{"formula": "orthorhombic Sr2NiAuIn4", "sg": "Amm2, no. 38", "xc": "r²SCAN", "unscreened plasma energy of free electrons [eV]": 4.18, "least unscreened plasma energy over polarisations [eV]": 3.59, "lowest plasmon [eV]": 10.95, "sunlight absorbed by an opaque piece [%]": 41, "daylight through a 10 nm film [%]": 23, "width of hyperbolic range [eV]": 0.00}